Co2PdPt2 in C2/m, no. 12 was studied in DFT-r2SCAN, where its elastic constant C46 equals 8.0 GPa. BMoTi in Cmcm, no. 63 was studied in DFT-r2SCAN, where its elastic constant C44 equals 98.5 GPa, its elastic constant C55 equals 145 GPa and its elastic constant C66 equals 96.5 GPa. Ga3Pd5Pt2 in C2/m, no. 12 was studied in DFT-r2SCAN, where its elastic constant C44 equals 63.8 GPa, its elastic constant C55 equals 52.1 GPa, its elastic constant C66 equals 69.2 GPa, its elastic constant C15 equals 9.4 GPa, its elastic constant C25 equals -1.4 GPa and its elastic constant C35 equals -10.5 GPa. Within r2SCAN+rVV10, C10H8O2 in P2_1, no. 4 is found to have an elastic constant C11 of 15.4 GPa, an elastic constant C12 of 6.7 GPa, an elastic constant C13 of 12.1 GPa, an elastic constant C22 of 35.2 GPa, an elastic constant C23 of 8.4 GPa and an elastic constant C33 of 18.2 GPa. Ca2Ga3Ir in P6_3/mmc, no. 194 was studied in DFT-r2SCAN, where its elastic constant C11 equals 138 GPa, its elastic constant C12 equals 42.0 GPa, its elastic constant C13 equals 52.4 GPa, its elastic constant C33 equals 207 GPa and its elastic constant C44 equals 66.8 GPa. Within r2SCAN+rVV10, Ba6IrRh in C2/m, no. 12 is found to have an elastic constant C44 of 5.9 GPa, an elastic constant C55 of 13.9 GPa, an elastic constant C66 of 6.3 GPa, an elastic constant C15 of -3.0 GPa, an elastic constant C25 of 0.1 GPa and an elastic constant C35 of -0.6 GPa. O24P6TiW3 in P1, no. 1 was studied in r2SCAN+U, where its elastic constant C45 equals 0.2 GPa, its elastic constant C46 equals 9.7 GPa and its elastic constant C56 equals -9.8 GPa. Mg4Pd5Sb4 in R3m, no. 160 was studied in DFT-r2SCAN, where its elastic constant C11 equals 148 GPa, its elastic constant C12 equals 77.2 GPa, its elastic constant C13 equals 64.2 GPa, its elastic constant C33 equals 156 GPa, its elastic constant C44 equals 31.5 GPa and its elastic constant C14 equals 10.9 GPa.